First-principles data

We ran HISS on Rb2ZrClI3Br2 [Cm] (+3% uniaxial strain along [001]) and found that its computed band gap is 3.34 eV.
When ordered IrAsTe0.5Se0.5 [P21] is calculated with rev-vdW-DF2, the energy of formation is -0.36 eV/atom.